{"formula": "α-cristobalite SiO2(101) with 4.9 NH2 per nm²", "case": "etch step (*O)SiF3 + HF(g) + H2O(g) → *OH + H2O(g) + SiF4(g) (HF breaking the last Si-O back bond, with H2O as the proton's relay; once the site has reacted with 2 HF), 1.63 nm² cell", "xc": "HSE06-D3(BJ)//r²SCAN+rVV10", "remark": "the saddle covers only a later part of the step; the surface is metastable, as it has a lower form", "calculated electronic gap of the thin slab model at the TS geometry, counting surface states [eV]": 6.06}
{"formula": "amorphous Si3N4 with 4.3 NH2 and 4.3 NH per nm²", "case": "reaction N-H* + InMe3 → N-InMe2* + CH4 (first ligand exchange), cell area 1.16 nm²", "xc": "HSE06-D3(BJ)//r²SCAN+rVV10", "remark": "one patch of a glass that a learned potential made", "calculated pre-reaction bandgap of the thin slab with surface states included [eV]": 4.34, "slab HOMO energy vs. vacuum before reaction [eV]": -5.17, "lowest unoccupied eigenvalue of the slab prior to the step (E_vac = 0) [eV]": -0.83, "calculated E_gap (thin slab, incl. surface states, TS) [eV]": 4.07}